First-principles data

Q: What does MACE-MPA-0 (machine-learned potential) give for a neutral Ge-on-Fe antisite (site 4 of 6) in MnFe14Ge (Cmmm) (32-atom cell, from the pure elements)?
A: The defect formation energy is -0.36 eV.

Q: What does r2SCAN+SOC give for a neutral Ta antisite on the Ga site (Ta$_{\mathrm{Ga}}$) in TaPt$_{6}$Ga (P4/mmm, no. 123) (32-atom supercell, referenced to the pure elements) (remark: doubtful: it includes the strain energy of another functional's geometry)?
A: The defect formation energy is -0.03 eV.

Q: What does PET-OMat-S (machine-learned potential) give for a neutral Rh antisite on the Nb site (Rh$_{\mathrm{Nb}}$) (8-fold site) in Nb$_{6}$WRh (I4/mmm, no. 139) (32-atom supercell, referenced to the pure elements)?
A: The defect formation energy is -0.52 eV.

Q: What does LDA give for a neutral Ti antisite on the Zr site (Ti$_{\mathrm{Zr}}$) in ZrTi$_{3}$N$_{2}$ (Amm2, no. 38) (24-atom supercell, referenced to the pure elements) (remark: doubtful: it includes the strain energy of another functional's geometry)?
A: The defect formation energy is 0.15 eV.

Q: What does MACE-MPA-0 (machine-learned potential) give for a neutral vacancy on the As sublattice (V$_{\mathrm{As}}$) in NiZnAs (F-43m, no. 216) (24-atom supercell, referenced to the pure elements)?
A: The defect formation energy is 2.06 eV.

Q: What does LDA give for a neutral vacancy on the P sublattice (V$_{\mathrm{P}}$) (site 1 of 2) in Ga$_{2}$PAs (Pmc2$_{1}$, no. 26) (32-atom supercell, referenced to the pure elements) (remark: doubtful: it includes the strain energy of another functional's geometry)?
A: The defect formation energy is 3.22 eV.

Q: What does r2SCAN+SOC give for a neutral Nb antisite on the W site (Nb$_{\mathrm{W}}$) in Nb$_{4}$WC$_{2}$N$_{3}$ (P-6m2, no. 187) (40-atom supercell, referenced to the pure elements)?
A: The defect formation energy is -2.09 eV.

Task: estimate the r²SCAN result for a neutral vacancy on the Ag sublattice (V$_{\mathrm{Ag}}$) (site 1 of 4) in Ag$_{9}$Zn$_{2}$Al (P4/mmm, no. 123) (24-atom supercell, referenced to the pure elements).
Answer: defect formation energy 0.67 eV

Task: estimate the r2SCAN+SOC result for a neutral vacancy on the N sublattice (V$_{\mathrm{N}}$) (next to 4 W) in Ta$_{2}$W$_{3}$MoN$_{6}$ (P3m1, no. 156) (48-atom supercell, referenced to the pure elements) (remark: doubtful: it includes the strain energy of another functional's geometry).
Answer: defect formation energy 0.91 eV

Task: estimate the WC result for a neutral vacancy on the Bi sublattice (V$_{\mathrm{Bi}}$) in Zr$_{2}$BiO$_{2}$ (I4/mmm, no. 139) (25-atom supercell, referenced to the pure elements) (remark: doubtful: it includes the strain energy of another functional's geometry).
Answer: defect formation energy 2.69 eV

Q: What does r²SCAN give for a neutral vacancy on the Al sublattice (V$_{\mathrm{Al}}$) (next to 2 Ag, 8 Al and 2 Cu) in TiAgCuAl$_{9}$ (P4mm, no. 99) (24-atom supercell, referenced to the pure elements) (remark: doubtful)?
A: The defect formation energy is 0.40 eV.

Q: What does MACE-MPA-0 (machine-learned potential) give for a neutral Pt antisite on the Fe site (Pt$_{\mathrm{Fe}}$) in Fe$_{2}$CoPt$_{9}$ (P4/mmm, no. 123) (48-atom supercell, referenced to the pure elements) (remark: not the ground state)?
A: The defect formation energy is 0.71 eV.